Simulation summary

## Ag2CuS2 (space group P21/c)
PET-OMat-S (machine-learned potential) results
volume: 18.4 Å³/atom

## CaCdO6TeZn (space group R3)
SCAN results
median energy of the optical transitions: 9.443 eV

## PbPd5Re (space group P4/mmm)
vdW-DF-C09 results
density of states within about 0.2 eV of the Fermi level: 0.974 states/eV per atom

## Cr3Re2W6 (space group C2/m)
rVV10 results
computed band gap: 0.00 eV

## CaO2 (space group I4/mmm), at 12 GPa
AM05 results
volume: 10.8 Å³/atom

## Mo4TaW5 (space group P4/mmm)
PET-OMAD-S (machine-learned potential) results
volume: 15.7 Å³/atom

## Mn4Ni5 (space group I4/mmm)
PET-OMat-S (machine-learned potential) results
remark: not the ground state
elastic constant C44: 122.5 GPa
Poisson's ratio (Hill average): 0.231
longitudinal speed of sound in a polycrystal: 5.219 km/s
transverse speed of sound in a polycrystal: 3.089 km/s
elastic Debye temperature: 454.7 K

## Ge3N (space group Cmmm)
HSE results
remark: doubtful: it includes the strain energy of another functional's geometry
formation energy: 0.52 eV/atom

## C12H4I4Te2S4 (space group P-1)
HSE06+D3(BJ) results
mean electron effective mass: 0.62 m_e

## PtZn (space group Pmmn)
SCAN+rVV10 results
formation energy: -0.50 eV/atom

## Nb2SSeTe2 (space group P3m1), -0.5% biaxial strain in the (0001) plane
r²SCAN results
density of states within about 0.4 eV of the Fermi level: 0.731 states/eV per atom

## Co3PdPt (space group Imm2)
MACE-MPA-0 (machine-learned potential) results
lowest optical phonon at the zone centre (negative if imaginary): 83.70 cm⁻¹

## Pb2Si5C (space group P3m1)
r²SCAN results
volume: 21.7 Å³/atom

## Bi3NiPt (space group P21/m), +0.75% uniaxial strain along [001]
LDA results
computed band gap: 0.00 eV

## FeB (space group P-6m2), -0.75% uniaxial strain along [1-100]
r²SCAN results
lattice constant a: 2.619 Å
lattice constant c: 2.678 Å
density: 6.927 g/cm³
mean distance to the nearest neighbour: 2.020 Å
shortest distance from B to its first shell of neighbours: 2.020 Å
longest distance from B to its first shell of neighbours: 2.023 Å
measured: unstrained FeB (orthorhombic, Pnma): density 6.73 g/cm³ (theoretical density)

## Ir2In5 (space group C2/c)
GGA-PBEsol results
lowest optical phonon at the zone centre (negative if imaginary): 50.37 cm⁻¹